DFT results

According to r2SCAN, tetragonal ordered Sc0.2Al0.8N (#119) (ε_[100] = -2.25%, uniaxial) has an E(ε) − E(0) of 5.575 meV per atom and a longitudinal stress in uniaxial tension (+) or compression (−) of -7.029 GPa. According to PBEsol, tetragonal LaScCu2O2Te2 (#99) (cell parameters taken from YScCu2O2Te2) (remark: without LO-TO splitting) has a highest-frequency Γ mode without LO–TO splitting of 481 cm^-1. At the PET-OMAD-S (machine-learned potential) level, tetragonal Zr2TiCu (#123) shows a c44 of 58.62 GPa, a Voigt-Reuss-Hill Poisson ratio ν_VRH of 0.348, a longitudinal sound speed in the polycrystalline material of 4.713 km/s, a S-wave velocity of the polycrystalline material of 2.278 km/s and a Debye temperature (elastic) of 289.8 K. According to r2SCAN, Sc3Pd2Zn (P4/mmm) has a formation energy per atom of -0.77 eV per atom.